| formula | space group | case | method | N(E) within ~0.4 eV of EF [states/eV per atom] |
|---|---|---|---|---|
| Ti2InN | P63/mmc | Sb substituting for Ti, 1 in 16 | r²SCAN | 0.531 |